* Ca$_3$Pd$_4$Bi$_2$As$_2$ in P-3m1: r2SCAN quadrupole coupling size (As) 16.2 MHz, highest NQR line (As) 8.08 MHz
* Zr$_4$C$_2$SbP in P-6m2: r2SCAN elastic constant (C11) 220 GPa, elastic constant (C12) 129 GPa, elastic constant (C13) 109 GPa, elastic constant (C33) 285 GPa, elastic constant (C44) 116 GPa
* Ba$_2$WMoO$_8$ in I-4: r2SCAN nearest neighbours (Mo–O) 1.77 Å, nearest neighbours (W–O) 1.78 Å, nearest neighbours (Ba–O) 2.74 Å
* NiPd2Te2 in Ibam: r2SCAN electrons per atom (filled shells, Ni 3d) 8.9, band centre from the Fermi level (filled shells, Ni 3d) -2.19 eV, electrons per atom (filled shells, Pd 4d) 9.3, band centre from the Fermi level (filled shells, Pd 4d) -3.18 eV, electrons per atom (filled shells, Te 5s) 1.8, band centre from the Fermi level (filled shells, Te 5s) -12.38 eV